Compound & Symmetry & System & Theory & Remark & Result \\
\hline
a-Al2O3/a-In3GaZn2O8 stack & - & O atom (bonded to 3 Al at 1.79 to 1.86 Å; 2.5 Å from the defect's centre; 4.6 Å into the amorphous Al2O3 from the interface) at an O vacancy (charge 0; 3.3 Å into the amorphous Al2O3 from the interface) in a stack & r2SCAN ΔSCF on HSE06 geometries & atoms' shifts narrowly missed their lab check; one small model of the interface & core-level O 1s binding-energy shift (relative to the same atom without the defect) -0.24 eV \\
zinc-blende ZnS & F-43m & rhodium at the zinc position & DD-RSH-CAM & less sure for a partly filled d or f shell & transition level above valence band (+1/0) 0.57 eV; transition level below conduction band (+1/0) 3.52 eV; transition level above valence band (0/-1) 2.86 eV; transition level below conduction band (0/-1) 1.24 eV \\
clean InP(110) & - & surface P atom (bonded to 3 In, and to Ti of the adsorbate; 0.2 Å below the adsorbate-free surface's top heavy atom) beside the adsorbed product of the step Ti(NMe2)4 → Ti(NMe2)3* + NMe2*, coverage = 0.68/nm2 & HSE06 ΔSCF on r2SCAN+rVV10 geometries & its lab check passed, but had no case like this; the product may have lower forms & core-level P 2p3/2 binding energy (from the vacuum level of the adsorbate-free surface, calibrated to one measured line) 133.41 eV; core-level P 2p3/2 binding-energy shift (relative to the substrate's own line) 0.07 eV \\
extra H₂O molecule, whole or dissociated into two OH groups, in amorphous Ga-Zn oxide (Ga:Zn = 1:2) & - & - & HISS & a learned potential made the glass; not checked against measurements, and a related check on crystals missed & standard deviation over sites beside voids of the energy as two hydroxyls less that as the whole molecule 0.27 eV \\
the transition state for diffusion of F into the Rh(110) surface & - & 1.6 F atoms/nm², between its most stable site up to 2.15 Å deep and that 2.15 to 4.3 Å deep & rev-vdW-DF2 & - & height of F above the clean surface's top atoms -3.51 Å; distance from F to the nearest Rh 2.01 Å; Bader charge of F -0.64 e \\
a-Ga-Zn-O (cation ratio Ga:Zn = 2:1) & - & H atom (neighbours Ga at 1.63 Å (which has 4 O), Zn at 1.75 Å (3 O); nearest O at 2.62 and 2.68 Å) at an O vacancy holding one H (charge -1; as H on metal; the missing O was bonded to 2 Ga and 1 Zn; nearest metals Ga at 1.6 Å, Zn at 1.8 Å, Ga at 3.1 Å, Zn at 3.4 Å and Ga at 3.5 Å) & LAK on r2SCAN geometries & such values missed their lab check, which had only other elements; a learned potential made the glass; metals trap two of the electrons & quadrupole coupling C_Q of ²H 0.080 MHz; field-gradient asymmetry η 0.24 \\
gaseous AlCl2(hfac) & - & name: dichloro(hexafluoroacetylacetonato)aluminium & G0W0@ωB97X-D3(BJ)//ωB97X-D3(BJ) & not checked against measurements & binding energy of occupied level 26 (counted from the highest, with levels of like energy grouped) 24.9 eV; binding energy of occupied level 27 (counted from the highest, with levels of like energy grouped) 25.7 eV; binding energy of occupied level 28 (counted from the highest, with levels of like energy grouped) 26.9 eV; binding energy of occupied level 29 (counted from the highest, with levels of like energy grouped) 34.3 eV; binding energy of occupied level 30 (counted from the highest, with levels of like energy grouped) 39.1 eV \\
zinc-blende ZnSe & F-43m & Rh on Zn's site, in the growth that favours it most, with chemical potentials relative to the elements of -0.02 eV for Rh and -0.85 eV for Zn & r2SCAN with HSE06 band edges & not checked against measurements & formation energy with Fermi level at valence band top (charge +2) 0.97 eV; formation energy with Fermi level at valence band top (charge +1) 1.07 eV; formation energy with Fermi level at valence band top (charge 0) 1.59 eV; formation energy with Fermi level at valence band top (charge -1) 3.51 eV; formation energy with Fermi level at valence band top (charge -2) 6.28 eV; formation energy with Fermi level in mid gap 1.59 eV \\